At the r2SCAN+D3(BJ)-ATM level, Cd3 Se4 Te1 Zn2 (Cm) shows an energy of mixing from Cd3Zn2Se5 and Cd3Zn2Te5 in the Cm structure of 11.38 meV/atom.